DFT results

## cubic La2O3 [Ia-3], W on La's site, on the 24d site with 6 O neighbours at a mean 2.45 Å
r2SCAN results
remark: the spin is unsure
local moment on the W atom (charge 0, in its PAW sphere): 0.68 μB
local moment on the W atom (charge -1, in its PAW sphere): 1.41 μB